Calculated properties

PBEsol ΔSCF on r²SCAN+rVV10 geometries predicts that a Ru atom (bonded to H and 6 C, and to 3 Rh of the surface) of intact adsorbed Ru(EtCp)2 on clean Rh(111) (θ = 1.01 nm⁻²) (remark: its lab check passed, but had no case like this; partly dissociated, with a bond stretched by over 18%; its calibration, in a metal, may not carry over; less sure for a transition metal in a compound) has a Ru 3d5/2 core-level binding energy relative to E<sub>F</sub> (calibrated against one experimental peak) of 279.65 eV.
r²SCAN ΔSCF on r²SCAN+rVV10 geometries predicts that a surface Ru atom (bonded to 9 Ru, and to S of the adsorbate; 0.1 Å above the adsorbate-free surface's top heavy atom) beside intact adsorbed COS on clean Ru(0001) (θ = 0.99 nm⁻²) (remark: its lab check passed, but had no case like this; at best metastable, as a reacted form is lower) has a Ru 3d5/2 core-level binding energy relative to E<sub>F</sub> (calibrated against one experimental peak) of 279.70 eV, a Ru 3d5/2 CLS relative to the substrate component of -0.29 eV, an initial-state term of ΔE<sub>B</sub>(Ru 3d5/2) relative to the substrate line of -0.28 eV and a final-state contribution to the Ru 3d5/2 core-level shift relative to the substrate peak of -0.01 eV.
PBEsol ΔSCF on r²SCAN+rVV10 geometries gives a Ru atom (in a molecule with no bond to the surface; bonded to 10 C) of intact adsorbed RuCp2 on OH-terminated amorphous InGaZnO<sub>4</sub> (6.9 OH nm⁻²) (θ = 0.86 nm⁻²) (remark: its lab check passed, but had no case like this; one small patch, and a learned potential made the glass; the surface is metastable, as it has a lower form; its calibration, in a metal, may not carry over; less sure for a transition metal in a compound) an E<sub>B</sub>(Ru 3d5/2) (adsorbate-free surface E<sub>vac</sub> = 0, calibrated to one experimental line) of 285.23 eV.
PBEsol ΔSCF on r²SCAN+rVV10 geometries gives a Ru atom (bonded to H and 6 C, and to 2 Si and Ge of the surface) of intact adsorbed Ru(EtCp)2 on (100)-oriented Si<sub>0.5</sub>Ge<sub>0.5</sub> with a bare surface (tilted dimers, p(2×2) superstructure) (θ = 0.82 nm⁻²) (remark: its lab check passed, but had no case like this; one random arrangement of the alloy; partly dissociated, with a bond stretched by over 18%; its calibration, in a metal, may not carry over; less sure for a transition metal in a compound) an E<sub>B</sub>(Ru 3d5/2) (adsorbate-free surface E<sub>vac</sub> = 0, calibrated to one experimental line) of 285.19 eV.
PBEsol ΔSCF on r²SCAN+rVV10 geometries predicts that a Ru atom (bonded to 4 O) of intact adsorbed RuO4 on clean Al(111) (θ = 0.91 nm⁻²) (remark: its lab check passed, but had no case like this; its calibration, in a metal, may not carry over; at best metastable, as a reacted form is lower; less sure for a transition metal in a compound) has a Ru 3d5/2 core-level binding energy relative to E<sub>F</sub> (calibrated against one experimental peak) of 281.78 eV.